{"formula": "clean (110) facet of W", "case": "bis(ethylbenzene)molybdenum adsorbed on a full inhibitor layer of aniline (bound by aniline → C6H6N* + ½ H2; 2.0 per nm²), less one molecule per cell,, 1.48 nm² supercell", "xc": "r2SCAN+rVV10", "nearest-neighbor distance from the molecule's C to surface W [Å]": 2.24, "nearest-neighbor distance from the molecule's Mo to surface W [Å]": 2.44, "height of the precursor's Mo relative to the undisturbed layer's topmost non-H atom [Å]": -0.4, "net charge of the adsorbed molecule by Bader charge analysis [e]": -1.20}